- inverse spinel SnZn2O4 (No. 74): DFT-r2SCAN root-mean-square displacement of oxygen atoms along a at 298 K 0.076 Å, rms displacement of O along the b axis at 298 K 0.071 Å, 298 K rms displacement ⟨u_c²⟩^(1/2) of oxygen atoms 0.074 Å